First-principles data

When a 2D slab of VSSe (P3m1) (number of layers: 3) is calculated with LDA, the average DOS within approximately ±0.2 eV of the Fermi level is 0.802 states/eV per atom. When VOBr (vanadium(III) oxide bromide) (Pmmn) is calculated with LDA, the average DOS within approximately ±0.2 eV of the Fermi level is 0.820 states/eV per atom, the spin polarization around the Fermi energy is 100 % and the max. atomic spin moment ms is 2.108 Bohr magnetons.